Simulation summary

compound & system & functional & remark & segregation energy from a substitutional site in bulk Mo (negative if bound) (most stable site) [eV] \\
\hline
Sb at the Σ5 symmetric tilt grain boundary with [001] tilt axis and (210) GB plane in bcc Mo & one impurity atom per 0.89 nm² & RPBE & the same calculation in r2SCAN missed its lab check & -0.75 \\